Computed values

Task: estimate the GFN1-xTB (tight binding) result for MoW3S4Se4 (P3m1) (uniaxial [1-100] strain of +2.4%) (remark: doubtful).
Answer: electron effective mass m* 1.02 m_0

Q: What does MS2 give for KLaO2 (R-3m)?
A: The electron effective mass m* is 0.79 m_0.